compound & case & theory & remark & result \\
\hline
Ti,C-codoped wurtzite AlN with 2.08% of the cation sites occupied by Ti and 2.08% of the anion sites by C & σ = 0, monodomain, single SQS configuration, Al$_{47}$TiCN$_{47}$ & r²SCAN+rVV10 & - & clamped-ion contribution to the piezoelectric constant e33 -0.46 C m⁻²; e33 (internal-strain contribution) 2.00 C m⁻²; clamped-ion elastic modulus C33 466 GPa \\
polar Pca2₁ phase of Hf$_{0.5}$Zr$_{0.5}$O$_2$ with 12.5 cat.% Al and compensating vacancies on 3.12% of O sites & zero stress, single Hf$_{14}$Zr$_{14}$Al$_4$O$_{62}$ SQS, single domain, axis 1 ∥ long axis, axis 3 ∥ P (fluorite reference) & r²SCAN+rVV10 & the polar phase is strongly distorted; a more distorted form of the stress-free polar phase is lower; linear only in small strains & clamped-ion contribution to the piezoelectric constant e33 0.49 C m⁻²; e33 (internal-strain contribution) -3.55 C m⁻²; clamped-ion elastic modulus C33 446 GPa \\
wurtzite GaN with Ca on 16.7% of the cation sites and Si on 16.7% of the cation sites & stress-free, one quasi-random Ga32Ca8Si8N48 cell, single domain & r²SCAN+rVV10 & functionals disagree widely & clamped-ion contribution to the piezoelectric constant e33 -0.74 C m⁻²; e33 (internal-strain contribution) 1.48 C m⁻² \\
orthorhombic Pca2₁ HfO$_2$ & monodomain (111) film at a biaxial strain of 0%, Voigt axes set with 1 on the long axis and 3 on the polarization vector counted from the fluorite structure & r²SCAN+rVV10 & - & clamped-ion contribution to the piezoelectric constant e33 0.62 C m⁻²; e33 (internal-strain contribution) -2.02 C m⁻²; clamped-ion elastic modulus C33 455 GPa \\
polar orthorhombic (Pca21) HfO2 with La on 6.25% of the cation sites and Ta on 6.25% of the cation sites & (001) film at 0% biaxial strain, one quasi-random Hf28La2Ta2O64 cell, single domain, axis 1 the long one and 3 along the polarization as counted from fluorite & r²SCAN+rVV10 & - & clamped-ion contribution to the piezoelectric constant e33 0.62 C m⁻²; e33 (internal-strain contribution) -2.18 C m⁻²; clamped-ion elastic modulus C33 445 GPa \\
polar Pca2₁ phase of ZrO$_2$ with 6.25 cat.% Al and compensating vacancies on 1.56% of O sites & (111)-oriented film, ε = 0% (biaxial), one Zr$_{30}$Al$_2$O$_{63}$ special quasirandom structure, monodomain, x1 along the long cell axis, x3 along P referenced to fluorite & r²SCAN+rVV10 & functionals disagree widely & clamped-ion contribution to the piezoelectric constant e33 0.55 C m⁻²; e33 (internal-strain contribution) -2.07 C m⁻² \\
Li and V co-doped wurtzite AlN (4.17% and 4.17% of cation sites, respectively) & σ = 0, monodomain, single SQS configuration, Al$_{44}$Li$_2$V$_2$N$_{48}$ & r²SCAN+rVV10 & - & clamped-ion contribution to the piezoelectric constant e33 -0.47 C m⁻²; e33 (internal-strain contribution) 2.09 C m⁻²; clamped-ion elastic modulus C33 454 GPa \\
polar Pca2₁ phase of Hf$_{0.5}$Zr$_{0.5}$O$_2$ with 3.12 cat.% Mg and compensating vacancies on 1.56% of O sites & (001)-oriented film, ε = -2% (biaxial), one Zr$_{16}$Hf$_{15}$MgO$_{63}$ special quasirandom structure, monodomain, x1 along the long cell axis, x3 along P referenced to fluorite & r²SCAN+rVV10 & functionals disagree widely & clamped-ion contribution to the piezoelectric constant e33 0.64 C m⁻²; e33 (internal-strain contribution) -1.29 C m⁻² \\
Zn and Ti co-doped wurtzite GaN (16.7% and 16.7% of cation sites, respectively) & single-domain (0001) epitaxial film, 0% biaxial strain, alloy modeled by one Ga$_{32}$Zn$_8$Ti$_8$N$_{48}$ SQS & r²SCAN+rVV10 & - & clamped-ion contribution to the piezoelectric constant e33 -1.03 C m⁻²; e33 (internal-strain contribution) 2.00 C m⁻²; clamped-ion elastic modulus C33 417 GPa \\
Ce-doped polar orthorhombic ZrO$_2$ (Pca2₁) with Ce on 6.25% of cation sites & (001)-oriented film, ε = -1% (biaxial), one Zr$_{30}$Ce$_2$O$_{64}$ special quasirandom structure, monodomain, x1 along the long cell axis, x3 along P referenced to fluorite & r²SCAN+rVV10 & - & clamped-ion contribution to the piezoelectric constant e33 0.68 C m⁻²; e33 (internal-strain contribution) -2.13 C m⁻²; clamped-ion elastic modulus C33 425 GPa \\
wurtzite Zn0.67Mg0.33O with Sn on 2.08% of the cation sites and compensating vacancies on 2.08% of the cation sites & stress-free, one quasi-random Zn30Mg16SnO48 cell, single domain & r²SCAN+rVV10 & linear only in small strains; functionals disagree widely & clamped-ion contribution to the piezoelectric constant e33 -0.41 C m⁻²; e33 (internal-strain contribution) 2.81 C m⁻² \\
polar Pca2₁ phase of ZrO$_2$ with 3.12 cat.% Mg and compensating vacancies on 1.56% of O sites & (001)-oriented film, ε = -2% (biaxial), one Zr$_{31}$MgO$_{63}$ special quasirandom structure, monodomain, x1 along the long cell axis, x3 along P referenced to fluorite & r²SCAN+rVV10 & functionals disagree widely & clamped-ion contribution to the piezoelectric constant e33 0.66 C m⁻²; e33 (internal-strain contribution) -1.39 C m⁻² \\
Y,Ga-codoped polar orthorhombic (Pca2_1) ZrO$_2$ with Y on 3.12% and Ga on 3.12% of the cation sites and compensating vacancies on 1.56% of the O sites & zero stress, single Zr$_{30}$YGaO$_{63}$ SQS, single domain, axis 1 ∥ long axis, axis 3 ∥ P (fluorite reference) & r²SCAN+rVV10 & - & clamped-ion contribution to the piezoelectric constant e33 0.62 C m⁻²; e33 (internal-strain contribution) -1.97 C m⁻²; clamped-ion elastic modulus C33 426 GPa \\
wurtzite GaN doped with 33.3% Y on the cation sites & single-domain (0001) epitaxial film, -3% biaxial strain, alloy modeled by one Ga$_{32}$Y$_{16}$N$_{48}$ SQS & r²SCAN+rVV10 & - & clamped-ion contribution to the piezoelectric constant e33 -0.97 C m⁻²; e33 (internal-strain contribution) 1.97 C m⁻²; clamped-ion elastic modulus C33 366 GPa \\
polar Pca2₁ ZrO$_2$ with cation-site fractions of 6.25% La and 6.25% Ta & (001)-oriented film, ε = -2% (biaxial), one Zr$_{28}$La$_2$Ta$_2$O$_{64}$ special quasirandom structure, monodomain, x1 along the long cell axis, x3 along P referenced to fluorite & r²SCAN+rVV10 & - & clamped-ion contribution to the piezoelectric constant e33 0.69 C m⁻²; e33 (internal-strain contribution) -1.98 C m⁻²; clamped-ion elastic modulus C33 435 GPa \\
Zn and Nb co-doped wurtzite GaN (25% and 12.5% of cation sites, respectively) & σ = 0, monodomain, single SQS configuration, Ga$_{30}$Zn$_{12}$Nb$_6$N$_{48}$ & r²SCAN+rVV10 & - & clamped-ion contribution to the piezoelectric constant e33 -0.99 C m⁻²; e33 (internal-strain contribution) 2.07 C m⁻²; clamped-ion elastic modulus C33 415 GPa \\